{"compound": "bulk crystalline AgCl", "space_group": "Fm-3m", "system": "etch reaction AgCl(s) + CH4(g) → Ag(CH3)(g) + HCl(g)", "method": "HSE06-D3(BJ)//r2SCAN+rVV10", "remark": "only r2SCAN+rVV10 has a lab check's verdict", "overall reaction energy per atom removed [eV]": 3.95}
{"compound": "H at an interstitial site in amorphous In-Zn oxide (In:Zn = 2:1 at. ratio)", "system": "sample #4, 168 atoms", "method": "r2SCAN meta-GGA", "remark": "a learned potential made the glass; the activation energy is too high, to judge by measurements", "long-range migration barrier from the deepest site (charge +1) [eV]": 1.45}
{"compound": "aqueous conversion of [Fe(C5H7O2)(OH)(H2O)3]⁺ (octahedral, sextet, ligand bound by 2 carbonyl O) to [Fe(C5H7O2)(OH)(H2O)2]⁺ (trigonal bipyramidal, sextet, ligand bound by 2 carbonyl O)", "system": "balanced by liquid water; ligand, in any protonation state: acetylacetonate", "method": "r2SCAN-D4/SMD//B3LYP-D4 with no outer waters", "remark": "not checked against measurements", "standard Gibbs energy change at 25 °C [kJ/mol]": 8.9}
{"compound": "phosphosilicate glass with one P to eight Si (modelled as Si32P4O74)", "system": "one CH4 molecule, at one cell's bottleneck, centred 2.82 Å from the nearest atom of the undisturbed glass, closest contact H to O 2.44 Å", "method": "rev-vdW-DF2 on r2SCAN+rVV10 geometries", "remark": "not checked against measurements; the glass is a bond-switching model; bonds of the glass change; the gas only turns or shifts at the saddle; counted from a lower form of the glass; one of the path's saddles is unconfirmed, so the barrier may be too low", "barrier to permeation (highest point of the easiest path through the glass, relative to the free gas) [eV]": 1.22, "barrier to diffusion (highest point of the easiest path through the glass, relative to the lowest site) [eV]": 1.48}
{"compound": "α-quartz O2Si", "space_group": "#154", "system": "complex of substitutional fluorine on the oxygen site and substitutional fluorine on the oxygen site (F(O)–F(O)), charge -1, spin 1/2, about C1 symmetry, nucleus: O with 2 Si at 1.58 to 1.70 Å, 1.7 Å from the atom with the most spin", "method": "HSE06 hybrid DFT", "remark": "this charge is never the stable one", "principal ¹⁷O hyperfine value (smallest in size) [MHz]": -88.9, "principal ¹⁷O hyperfine value (middle in size) [MHz]": -89.9, "principal ¹⁷O hyperfine value (largest in size) [MHz]": -110, "core-polarization part of the isotropic ¹⁷O hyperfine coupling [MHz]": 3.64}
{"compound": "tetragonal (P42/nmc) HfO2 with Ca on 3.12% of the cation sites and compensating vacancies on 1.56% of the O sites", "system": "clamped to the polar phase's (111) plane at -1% biaxial strain, in its own lowest orientation, one quasi-random Hf31CaO63 cell", "method": "r2SCAN+rVV10", "remark": "not checked against measurements; the tetragonal cell is distorted, and is tetragonal only on average", "mean optical permittivity": 4.69}
{"compound": "clean monoclinic ZrO2(-111) surface", "system": "reaction Zr* + 2 BF3(g) → [2 B in Zr's place, with 2 F adsorbed]* + ZrF4(g) at a top Zr atom (originally bonded to 6 O), 1.33 nm² supercell", "method": "HSE06-D3(BJ)//r2SCAN+rVV10", "remark": "not checked against measurements", "reaction energy of the conversion [eV]": -1.74}
{"compound": "CoH* dissociation to Co* and H* on the Co(0001) surface", "method": "rev-vdW-DF2", "remark": "this method puts whole depositions too far uphill", "reaction energy (each species adsorbed separately) [eV]": -0.29}
{"compound": "amorphous Ga2O3", "system": "O atom (bonded to 3 Ga; 3.75 Å from the defect) at an O vacancy (charge +2; the missing O was bonded to 2 Ga; nearest metals Ga at 2.4 Å, Ga at 2.7 Å, Ga at 3.0 Å, Ga at 3.3 Å and Ga at 3.5 Å)", "method": "LAK on r2SCAN geometries", "remark": "such values missed their lab check; a learned potential made the glass", "quadrupole coupling C_Q of ¹⁷O [MHz]": 4.61}
{"compound": "bare (111) face of platinum", "system": "tricarbonyl(trimethylenemethane)ruthenium adsorbed on a full inhibitor layer of acetylacetone (enol) (bound by Hacac → C5H7O2* + ½ H2; 2.4 per nm²), less one molecule per cell,, surface cell area 1.67 nm²", "method": "transition-state theory on r2SCAN+rVV10", "remark": "not checked against measurements; with estimated vibrations", "Arrhenius activation energy of molecular desorption (250 °C) [eV]": 2.78, "log10 of the prefactor of molecular desorption in s⁻¹ (250 °C)": 18.9, "log10 of the rate constant of molecular desorption in s⁻¹ (150 °C)": -14.2, "log10 of the rate constant of molecular desorption in s⁻¹ (250 °C)": -7.9, "log10 of the rate constant of molecular desorption in s⁻¹ (350 °C)": -3.6}
{"compound": "N on O's site in amorphous InGaZnO4", "system": "at an O site originally bonded to Ga at 1.86 Å, In at 2.17 Å, Zn at 2.18 Å, Zn at 2.19 Å", "method": "r2SCAN meta-GGA", "remark": "a learned potential made the glass; not checked against measurements, and a related check on crystals missed; the RPA puts such levels lower in energy; one site in one model", "transition level below conduction band (+1/-1) [eV]": 0.34}
{"compound": "bare W(110)", "system": "reaction C5H13O2Si* → C3H7* + C2H6O2Si* at a full inhibitor layer of trimethoxy(propyl)silane (bound by Si(nPr)(OMe)3 → SiC5H13O2* + CH2O* + ½ H2; 2.0 per nm²), 1.48 nm² cell", "method": "transition-state theory on optB88-vdW//r2SCAN+rVV10", "remark": "r2SCAN+rVV10 missed its lab check on layers' densities and losses; an unconfirmed saddle; the product can fall back, so it assumes a further step that takes 1 s; the products may lie far above their lowest places; with estimated vibrations", "log10 of the net rate per site in s⁻¹, ignoring competing reactions (150 °C)": -13.4, "log10 of the net rate per site in s⁻¹, ignoring competing reactions (250 °C)": -10.9, "log10 of the net rate per site in s⁻¹, ignoring competing reactions (350 °C)": -9.1, "log10 of the net rate per site in s⁻¹, ignoring competing reactions (450 °C)": -7.9}
{"compound": "gas-phase dissociative ionization e⁻ + InMe2(OMe) → InMe2⁺ + OCH3 + 2 e⁻", "method": "ωB97M-V//ωB97X-D3(BJ)", "remark": "not checked against measurements", "thermochemical threshold energy at 0 K [eV]": 9.17}
{"compound": "HF-covered hydroxylated anatase TiO2(001) (terminal OH density 4.7 nm⁻², HF coverage 3.1 nm⁻²)", "system": "1.28 nm² supercell", "method": "HSE06//r2SCAN+rVV10", "highest occupied level of the slab (relative to vacuum) [eV]": -8.45, "lowest unoccupied level of the slab (relative to vacuum) [eV]": -4.66}
{"compound": "pristine NiSi(010) (Pnma, b < a, c)", "system": "etch step ClF3(g) → Cl (on 1 Si) + 2 F (each on 1 Si) + F (on 2 Ni) (ClF3 breaking its Cl-F bond), 1.13 nm² supercell", "method": "r2SCAN+rVV10", "remark": "the surface is metastable, as it has a lower form", "zero-point correction to the reaction energy (from the separated reactants to the product) [eV]": 0.03}
{"compound": "Al,Y-codoped t-ZrO2 (P42/nmc) with 3.12% Al and 3.12% Y on the cation sublattice and 1.56% of O sites vacant for charge compensation", "system": "zero pressure, one Zr30AlYO63 SQS", "method": "r2SCAN meta-GGA", "remark": "the same calculation in r2SCAN+rVV10 missed its lab check", "energy relative to the polar Pca21 phase [meV per formula unit]": -1.4}
{"compound": "p(2×2)-O/Ir(111) (0.25 ML, fcc hollow)", "system": "surface O atom (bonded to C of the adsorbate; 1.9 Å above the adsorbate-free surface's top heavy atom) beside reacted CF (split into CO (with O from the slab, on Ir) and F (on Ir)), adsorbate coverage of 0.98 per nm²", "method": "r2SCAN on r2SCAN+rVV10 geometries", "remark": "other products may be lower", "Bader charge of O (ground state) [e]": -1.09, "Bader charge of O (with the core hole, counting its charge) [e]": -0.68}
{"compound": "gaseous WOCl4(SMe2)", "system": "name: tetrachloro(dimethyl sulfide)oxotungsten", "method": "ωB97M-V without VV10//ωB97X-D3(BJ)", "remark": "not checked against measurements", "mean static electronic polarizability [Å³]": 22.5}
{"compound": "thermal ALD of RhAl on Al/Rh-terminated RhAl(110) from RhCl3, then Al(CH3)2Cl, then H2", "system": "doses: 10 Pa for 2 s then 100 Pa for 10 s then 100 Pa for 10 s, with 5 s purges", "method": "a mean-field microkinetic model on optB88-vdW//rev-vdW-DF2 (worse than guessing on published processes)", "remark": "this model missed its lab check; growth from the precursor alone may be false; saturation is unsure, as dense layers rebuild the surface; unlimited, CVD-like growth from an endless supply of gas, off the film's composition", "net Al growth per cycle (300 °C) [atoms/nm²]": 65, "net Rh growth per cycle (300 °C) [atoms/nm²]": 95, "net Al growth per cycle (400 °C) [atoms/nm²]": 790, "net Rh growth per cycle (400 °C) [atoms/nm²]": 3200}
{"compound": "non-crystalline RuO2 skin on Ru(0001) carrying 3.8 OH groups per nm² (native oxide of ruthenium, modelled)", "system": "reaction HfCl4 → HfCl3* + Cl* at a full inhibitor layer of bis(dimethylamino)dimethylsilane (bound by SiMe2(NMe2)2 + H* → SiC4H12N* + C2H7N; 1.9 per nm²), 10 Pa gas pressure, 1.57 nm² cell", "method": "transition-state theory on r2SCAN+rVV10", "remark": "not checked against measurements; one patch of a glass that a learned potential made; with estimated vibrations", "log10 of the forward rate per site in s⁻¹, ignoring the reverse reaction (250 °C)": 4.1}
{"compound": "reactant complex of the gas-phase abstraction Co(acac)2 + H → Co(CH3C(O)CHC(CH2)O)(acac) + H2", "system": "quintet; acac: acetylacetonate", "method": "PBE0-D3(BJ)//ωB97X-D3(BJ)", "remark": "not checked against measurements", "enthalpy at 298 K relative to the separated reactants [kJ/mol]": -0.1}
{"compound": "freestanding (100)-oriented tetragonal HfO2 (P42/nmc) thin film with a thickness of 8 cation layers", "system": "Miller indices based on a 3.6 × 3.6 × 5.2 Å unit cell, each surface carrying 3 extra O in peroxide form per 37 Å² cell", "method": "LDA on r2SCAN+rVV10 geometries", "remark": "not checked against measurements; it may have no barrier to the lower form; rough, as the bare film leaves this phase; only metastable", "energy change from the bare film (per O added as a peroxide, taking up O2, negative if favorable) [eV]": 0.321}
{"compound": "hydroxyl-covered (0001) face of alpha-Al2O3 bearing 15.3 bridged OH groups per square nanometre", "system": "O atom (in C6H15O3Si; bonded to C and Si; accepting an H bond from O; one of 3 alike) of the adsorbed product of the step O-H* + Si(OEt)4 → O-Si(OEt)3* + EtOH, adsorbate coverage of 0.73 per nm²", "method": "PBEsol ΔSCF on r2SCAN+rVV10 geometries", "remark": "not checked against measurements; the product may have lower forms", "core-level O 1s binding-energy shift (relative to O bonded to C and Si in gaseous Si(OEt)4) [eV]": -0.73}
{"compound": "cerium-doped ZrO2, antipolar orthorhombic phase (Pbca), dopant concentration 6.25% of cation sites", "system": "lattice-matched to the polar phase's (001) plane under -3% biaxial strain, own minimum-energy orientation, cation disorder from a single Zr30Ce2O64 SQS", "method": "r2SCAN+rVV10", "remark": "not checked against measurements", "calculated band gap (counting any defect levels) [eV]": 2.60}